tetragonal PtLa2O2(001) (I4/mmm), terminated by a half-occupied layer of Pt over La by DFT (r2SCAN) → surface energy 0.8 J/m2
tetragonal yttrium tantalate(001) (I41/a), terminated by 2 O over YTa by DFT (r2SCAN) → outer atoms move out from slab middle (O) -0.08 Å
monoclinic ScY2La3Te6(100) (C2/m), terminated by LaYTe over Te by r2SCAN+rVV10 → outer atoms move out from slab middle (Y) -0.26 Å, outer atoms move out from slab middle (Te) 0.42 Å, outer atoms move out from slab middle (La) -0.24 Å
triclinic Ti3HfO8 (P-1), substitutional Cr impurity at the Hf site by hybrid DFT (HSE06) → transition level above valence band (+2/+1) 0.49 eV, transition level below conduction band (+2/+1) 3.57 eV, transition level above valence band (+1/0) 0.85 eV, transition level below conduction band (+1/0) 3.21 eV, transition level above valence band (0/-1) 1.59 eV, transition level below conduction band (0/-1) 2.47 eV
olivine-type calcium thiosilicate, substitutional Al impurity at the Si site by r2SCAN with HSE06 band edges → transition level above valence band (0/-1) 0.93 eV, transition level below conduction band (0/-1) 3.33 eV
PtF4 (Cmce) by r2SCAN+rVV10 → layer thickness between outermost nuclei 2.85 Å, layer spacing in the crystal 4.65 Å, shortest contact between layers 2.72 Å
Zn4O3S (I-42m), (110) surface, ending in Zn over 2 O, from the bulk band edges by hybrid DFT (HSE06) → ionization energy 6.3 eV
YInO3 (P63cm), interstitial O by r2SCAN with HSE06 band edges → transition level above valence band (+2/+1) 0.44 eV, transition level below conduction band (+2/+1) 3.13 eV, transition level above valence band (+1/0) 0.92 eV, transition level below conduction band (+1/0) 2.64 eV, transition level above valence band (0/-1) 2.14 eV, transition level below conduction band (0/-1) 1.42 eV